Calculated properties

When layered hexagonal (held flat) GaN with B on 4.17% of the cation sites (stress-free, one quasi-random Ga46B2N48 cell) is calculated with HSE06 on r²SCAN+rVV10 geometries (remark: not checked against measurements), the energy difference from the wurtzite phase, E − E_wurtzite is 469.1 meV per formula unit. We ran r²SCAN with semicore states on an O atom (bonded to 1 In and 3 Zn at 1.92 to 2.14 Å) in a-In–Ga–Zn–O with cation ratio In:Ga:Zn = 1:3:6 (defect-free, quenched sample 3) (remark: such values missed their lab check; a learned potential made the glass) and found that its electric quadrupole coupling constant C_Q of the O-17 nucleus is -1.80 MHz. We ran HSE on missing O atom near the interface of amorphous HfO2 with amorphous Al2O3 (0.9 Å into the amorphous Al2O3 from interface 1, total charge +1, reaction: H in the O vacancy → the vacancy + H on a nearby anion) (remark: one path at one site in one model; the products have a lower arrangement; not checked against measurements) and found that its energy of the transition state relative to the final state is 0.16 eV and its reaction energy is 2.88 eV. We ran HSE06+rVV10 on r²SCAN+rVV10 geometries on one Ti atom on free-standing monolayer 1H-MoS2 with two neighbouring S vacancies in the upper face (where it lands from above, in a periodic sheet of 79 atoms) and found that its highest occupied level relative to vacuum on the atom side is -5.98 eV and its lowest unoccupied molecular orbital (LUMO) energy with respect to the vacuum on the atom's side of the sheet is -4.52 eV. We ran harmonic transition-state theory on rev-vdW-DF2 on the reaction Ru(Me-amd)2(CO)* → Ru(Me-amd)(CO)* + Me-amd* on Ru/Si-terminated CsCl-type RuSi(110) (Me-amd: N,N'-dimethylacetamidinate) (remark: this method missed its lab check on barriers) and found that its log10(k_1/s⁻¹), forward step, T = 200 °C is 6.6, its log10(k_1/s⁻¹), forward step, T = 300 °C is 7.8, its log10(k_1/s⁻¹), forward step, T = 400 °C is 8.6 and its log10 of the site-normalized backward rate constant in s⁻¹ at unit coverages, 300 °C is 4.2. We ran harmonic transition-state theory on RPBE//rev-vdW-DF2 on F atom transfer from adsorbed SiFI3 to the Si-terminated NbSi2(10-12) surface, leaving SiI3* (remark: the path may rise further; only an estimate, as no saddle converged) and found that its log10 of the site-normalized backward rate constant in s⁻¹ at unit coverages, 300 °C is 3.0 and its log10 of the fraction of gas-phase collisions with the surface that lead to reaction at 300 °C is -11.8. When the reaction Ir(acac)2* + O* → Ir(acac)* + CH3C(O)2CHC(CH3)O* on Ir(111) (acac: acetylacetonate) is calculated with harmonic transition-state theory on optB88-vdW//rev-vdW-DF2 (remark: the same calculation in rev-vdW-DF2 missed its lab check on barriers; the saddle is only one stage's, and another may be higher; a lower path, on which other bonds change too, may exist; a much lower path may exist; DFT didn't follow the whole path), the common logarithm of the rate constant of the forward reaction in s⁻¹ per site, at 200 °C and unit coverages is -12.7, the common logarithm of the rate constant of the forward reaction in s⁻¹ per site, at 300 °C and unit coverages is -8.1, the common logarithm of the rate constant of the forward reaction in s⁻¹ per site, at 400 °C and unit coverages is -4.9 and the log10 of the site-normalized backward rate constant in s⁻¹ at unit coverages, 300 °C is -6.7. We ran harmonic transition-state theory on optB88-vdW//rev-vdW-DF2 on the carbon-depositing step CCCC* → CCC* + C* on silicon-terminated Mo3Si(110) (remark: the same calculation in rev-vdW-DF2 missed its lab check on barriers) and found that its log10(k_1/s⁻¹), forward step, T = 200 °C is -5.6, its log10(k_1/s⁻¹), forward step, T = 300 °C is -2.2, its log10(k_1/s⁻¹), forward step, T = 400 °C is 0.2 and its log10 of the site-normalized backward rate constant in s⁻¹ at unit coverages, 300 °C is 5.1. When a Cl atom (in Cl5Si2; bonded to Si; one of 5 alike) of the adsorbed product of the step O-H* + Si2Cl6 → O-Si(SiCl3)Cl2* + HCl (SiCl3 = trichlorosilyl) on α-cristobalite SiO2 (101) with silanol number α_OH = 4.9 nm⁻² (single silanols) (coverage 0.61 per nm²) is calculated with PBEsol ΔSCF on r²SCAN+rVV10 geometries (remark: its lab check passed, but had no case like this; the product may have lower forms), the Cl 2p3/2 XPS binding energy referred to the vacuum level of the surface before adsorption and calibrated to a single measured peak is 205.97 eV. We ran PBE0-D3(BJ)//ωB97X-D3(BJ) on the gas-phase dissociative ionization e⁻ + SnCl2(OMe) → SnCl(OMe)⁺ + Cl + 2 e⁻ (remark: not checked against measurements) and found that its 0 K thermochemical threshold energy is 11.05 eV. When tetragonal (P42/nmc) Hf0.5Zr0.5O2 with Ti on 37.5% of the cation sites (stress-free, one quasi-random Ti12Hf10Zr10O64 cell) is calculated with GGA-PBEsol (remark: the same calculation in r2SCAN+rVV10 missed its lab check; the tetragonal cell is distorted, and is tetragonal only on average), the ⟨ε^S⟩, static relative permittivity is 45.1, the minimum principal static dielectric constant (clamped, constant strain) is 22.6, the intermediate principal component of the static permittivity tensor (clamped) is 48.3 and the ε_max^S (static, largest principal value) is 64.3. We ran harmonic transition-state theory on rev-vdW-DF2 on the reaction H2* → 2 H* on Ru(0001) precovered with 1.9 PhEt per nm² (1.59 nm² cell, PhEt: ethylbenzene) (remark: this method missed its lab check on clean surfaces' barriers) and found that its log10 of the site-normalized backward rate constant in s⁻¹ at unit coverages, 300 °C is 7.0 and its log10 of the reactive sticking probability at 300 °C, assuming no blocking by the layer is 0.0. When a surface Mo atom (bonded to 10 Mo, and to Hf of the adsorbate; 0.1 Å below the adsorbate-free surface's top heavy atom) beside intact adsorbed Hf(OMe)4 on bare Mo(110) (coverage 0.89 per nm²) is calculated with r²SCAN ΔSCF on r²SCAN+rVV10 geometries (remark: its lab check passed, but had no case like this), the Mo 3d5/2 core-level binding energy (CLBE, Fermi-level reference, aligned to one measured peak) is 227.39 eV, the Mo 3d5/2 CLS relative to the substrate component is -0.50 eV, the Mo 3d5/2 initial-state shift vs. the substrate line is -0.48 eV and the ΔBE_final(Mo 3d5/2) vs. substrate peak is -0.02 eV. We ran binary-encounter-Bethe (BEB) theory on Hartree-Fock orbitals with an ωB97M-V threshold on gaseous Ir(OMe)3 (name: trimethoxoiridium) (remark: not checked against measurements; Hartree-Fock's electronic state may differ from DFT's) and found that its total electron impact ionisation cross-section at 70 eV is 17.9 Å², its total electron impact ionisation cross-section at 100 eV is 17.9 Å², its total electron impact ionisation cross-section at 200 eV is 14.9 Å², its total electron impact ionisation cross-section at 500 eV is 9.12 Å² and its total electron impact ionisation cross-section at 1000 eV is 5.61 Å². When the second transition state in the aqueous cleavage of the Si-N bond of Si(NHSiH3)(OSiH3)(OH)-NHSiH3 (a cluster model of silicon oxynitride) by HF2⁻ (3 further explicit waters, etchant at 1 mol/L, associative path; at this point: 2 H transfers) is calculated with ωB97M-V/SMD//B3LYP-D4, the WBI of the Si–N bond to the leaving group is 0.76, the IAO atomic charge at the Si centre is 1.82 e and the partial charge on the leaving nitrogen from intrinsic atomic orbital analysis is -1.18 e. When a Co substitutional on Si in 3C-silicon carbide (with the pure elements as reservoirs) is calculated with HSE (remark: a hybrid suits this metal reservoir poorly; not checked against measurements), the defect formation energy at mid-gap is 4.15 eV, the lowest-formation-energy charge state at midgap is 0.00 e, the defect formation energy of the +1 charge state for E_F at the valence band edge is 3.15 eV, the defect formation energy of the 0 charge state for E_F at the valence band edge is 4.15 eV, the defect formation energy of the -1 charge state for E_F at the valence band edge is 5.43 eV and the defect formation energy of the -2 charge state for E_F at the valence band edge is 7.37 eV. When the gas-phase dissociative ionization e⁻ + Fe(C4H6) → Fe + 1,3-C4H6⁺ + 2 e⁻ (ligand: butadiene) is calculated with PBE0-D3(BJ)//ωB97X-D3(BJ) (remark: not checked against measurements), the 0 K thermochemical threshold energy is 9.86 eV. When an O atom (bonded to 2 Ga and 2 Zn; 2.63 Å from the defect) at an O vacancy (charge +2; the missing O was bonded to 1 In, 1 Ga and 2 Zn; nearest metals Zn at 1.9 Å, Ga at 2.4 Å, Zn at 2.5 Å, In at 2.6 Å and Ga at 3.4 Å) in amorphous InGaZnO4 (a-InGaZnO4) is calculated with r²SCAN (remark: such values missed their lab check; a learned potential made the glass; includes a lasting rearrangement of the glass), the electric quadrupole coupling constant C_Q of the O-17 nucleus is 4.06 MHz and the EFG asymmetry parameter η is 0.57. We ran harmonic transition-state theory on RPBE//rev-vdW-DF2 on the reaction Rh(acac)(cod)* → Rh(cyclo[CH2CH2CHCHCH2CHCHCH])(acac)* + H* on Rh(111) precovered with 10.2 H per nm² (1.57 nm² cell, acac: acetylacetonate, cod: 1,5-cyclooctadiene) (remark: any barrier to entering the layer is left out; may be too fast, as any rise to the separated fragments isn't counted) and found that its log10 of the reactive sticking probability at 300 °C, assuming no blocking by the layer is -25.4. We ran HSE06 ΔSCF on r²SCAN+rVV10 geometries on a C atom (in C6H18HfN3; bonded to 3 H and N; one of 6 alike) of reacted Hf(NMe2)4 (split into C6H18HfN3 (on Hf and O) and C2H7N (with H from the slab, with no bond to the surface)) on hydroxylated (-111) face of monoclinic-phase HfO2 bearing 2.3 terminal and 2.3 bridging OH groups per square nanometer (coverage 0.76 per nm²) (remark: its lab check passed, but had no case like this; other products may be lower) and found that its C 1s XPS binding energy referred to the vacuum level of the surface before adsorption and calibrated to a single measured peak is 290.66 eV. When the gas-phase ion-pair formation e⁻ + Mo(NtBu)2(OH) → Mo(NtBu)2⁺ + OH⁻ + e⁻ is calculated with r²SCAN-D4//ωB97X-D3(BJ) (remark: not checked against measurements), the 0 K thermochemical threshold energy is 9.29 eV. We ran a collision-limit estimate on ωB97M-V//PBE0-D3(BJ) on the gas-phase reaction InF2Cl → InFCl + F (remark: not checked against measurements) and found that its upper-bound log10 k(p→∞) at 200 °C, with k in s⁻¹ is -30.6, its upper-bound log10 k(p→∞) at 300 °C, with k in s⁻¹ is -22.2 and its upper-bound log10 k(p→∞) at 400 °C, with k in s⁻¹ is -16.4. We ran r²SCAN on one extra Na atom in a BPSG network with three B and two P to every 14 Si (charge +1, mean over cells) (remark: the glass is a bond-switching model) and found that its Bader charge of Na at the transition state of migration is 0.91 e, its transition-state total magnetic moment for migration is 0 μB, its distance from Na to its nearest atom at the transition state of migration is 2.27 Å and its strain energy of the glass at the transition state of migration is 0.47 eV. We ran HSE06 on r²SCAN geometries on an O atom (bonded to 2 In, 1 Ga and 1 Zn; 3.10 Å from the defect) at interstitial H (charge -1; as H on metal; nearest metals Zn at 1.7 Å, In at 1.9 Å, Zn at 2.5 Å, Ga at 3.0 Å and In at 3.1 Å) in amorphous In-Ga-Zn oxide (In:Ga:Zn = 3:1:1) (remark: such values missed their lab check; a learned potential made the glass; usually not the lowest form at this charge) and found that its electric quadrupole coupling constant C_Q of the O-17 nucleus is 2.26 MHz. We ran transition-state theory on optB88-vdW//r²SCAN+rVV10 (no better than guessing on published processes) on the initial uptake of MoOF4 after the inhibitor (dimethylamino)trimethylsilane (100 Pa; a layer with a one-molecule gap in each cell wherever it stays) on bare Mo(110) versus amorphous Si3N4 with 4.3 NH2 and 4.3 NH per nm² (precursor at 10 Pa) (remark: r2SCAN+rVV10 missed its lab check on sticking probabilities; first steps on ideal surfaces, not a film's selectivity; one patch of a glass that a learned potential made; the slab has a lower form; this approach missed its lab check on selectivity; uptake on Mo(110) may be too high) and found that its orders of magnitude by which uptake on Mo(110) is faster than on Si3N4 at 250 °C is 0.0, its orders of magnitude by which uptake on Mo(110) is faster than on Si3N4 at 400 °C is 0.0 and its orders of magnitude by which uptake on Mo(110) is faster than on Si3N4 at 550 °C is 0.0. We ran harmonic transition-state theory on optB88-vdW//rev-vdW-DF2 on the reaction CNH2* → NH2* + C* on Al/Ni-terminated NiAl(110) (remark: the same calculation in rev-vdW-DF2 missed its lab check on barriers) and found that its log10(k_1/s⁻¹), forward step, T = 200 °C is 6.5, its log10(k_1/s⁻¹), forward step, T = 300 °C is 7.6, its log10(k_1/s⁻¹), forward step, T = 400 °C is 8.3 and its log10 of the site-normalized backward rate constant in s⁻¹ at unit coverages, 300 °C is 4.2. We ran transition-state theory on rev-vdW-DF2//r²SCAN+rVV10 on the ligand transfer F* + SiCl3(CH3) → Cl* + SiFCl2(CH3), which hands Cl to a top Al atom (originally bonded to 2 O and 2 F) on a-Al2O3 surface, F surface density 7.2 nm⁻² (1.11 nm² cell) (remark: r2SCAN+rVV10 missed its lab check on barriers; one patch of a glass that a learned potential made; the barrier may be largely the molecule's release from another site; the surface is metastable, as it has a lower form) and found that its base-10 logarithm of the forward rate per unoccupied site in s⁻¹, from the gas at 1 Torr, 150 °C is -1.6, its base-10 logarithm of the forward rate per unoccupied site in s⁻¹, from the gas at 1 Torr, 250 °C is -1.3, its base-10 logarithm of the forward rate per unoccupied site in s⁻¹, from the gas at 1 Torr, 350 °C is -1.0, its log10 of the surface reaction rate constant in s⁻¹ at 150 °C, from the adsorbed state is 3.6, its log10 of the surface reaction rate constant in s⁻¹ at 250 °C, from the adsorbed state is 5.1 and its log10 of the surface reaction rate constant in s⁻¹ at 350 °C, from the adsorbed state is 6.2. When the MnO2 + O channel of gas-phase MnO3 dissociation is calculated with B2GP-PLYP-D3(BJ)//ωB97X-D3(BJ) (remark: not checked against measurements; the double hybrid and the other functionals disagree; spin-contaminated), the bond cleavage energy at 0 K is 6.39 eV. When a single gas-phase pair of neutral C and Se atoms (lowest electronic state found, relative to the separate atoms) is calculated with scalar-relativistic CCSD(T) (remark: not checked against measurements), the pair interaction energy at an interatomic distance of 0.4 Å is 844.3 eV, the pair interaction energy at an interatomic distance of 0.45 Å is 603.3 eV, the pair interaction energy at an interatomic distance of 0.5 Å is 440.9 eV, the pair interaction energy at an interatomic distance of 0.6 Å is 251.1 eV, the pair interaction energy at an interatomic distance of 0.7 Å is 152.8 eV and the pair interaction energy at an interatomic distance of 0.8 Å is 94.59 eV. We ran B2GP-PLYP-D3(BJ)//ωB97X-D3(BJ) on the gas-phase ion-pair formation e⁻ + MeNHNH2 → NHMe⁺ (rearranged) + NH2⁻ + e⁻ (parent molecule: methylhydrazine) (remark: not checked against measurements) and found that its 0 K thermochemical threshold energy is 7.89 eV. When a Zn atom (bonded to 4 O; 2.77 Å from the defect) at interstitial H (charge -1; as a hydroxyl; nearest metals Zn at 2.3 Å, Ga at 2.5 Å, Ga at 2.5 Å, Zn at 2.6 Å and Zn at 2.8 Å) in amorphous In-Ga-Zn oxide (In:Ga:Zn = 2:1:2) is calculated with HSE06 on r²SCAN geometries (remark: such values missed their lab check; a learned potential made the glass; metals trap two of the electrons, and in HSE06 such forms are almost never as stable as charge +1), the ⁶⁷Zn quadrupole coupling C_Q (eQV_zz/h) is 30.1 MHz. When the gas-phase dissociative electron attachment e⁻ + GeH3(NiPr2) → GeH2(NiPr2)⁻ + H is calculated with ωB97M-V//ωB97X-D3(BJ) (remark: not checked against measurements), the 0 K thermochemical threshold energy is 1.78 eV.